1. BF3 on dried a-SiO2, free OH density 1.4 × 10¹⁴ cm⁻², with strained, exposed Si, 0.69 intact molecules per nm²: r²SCAN+rVV10 (remark: this method missed its lab check; one small patch, and a learned potential made the glass; the surface is metastable, as it has a lower form; at best metastable, as a reacted form is lower in r2SCAN+rVV10) adsorption energy, negative when adsorption is favourable -0.79 eV
2. adsorbed GaCl3 on hydroxylated alpha-Al2O3(0001), 15.3 bridging OH/nm², 0.73 intact molecules per nm²: rev-vdW-DF2//r²SCAN+rVV10 (remark: not checked against measurements; counts from the monomer, though the vapour can be largely dimers) adsorption energy, negative when adsorption is favourable -1.89 eV